Calculated properties

## B diffusion along the Σ5 (001) twist grain boundary in bcc W
PBEsol results
remark: the same calculation in r2SCAN missed its lab check
substitutional B energy relative to the most stable B site there: 1.83 eV
interstitial B energy relative to the most stable B site there: 0.00 eV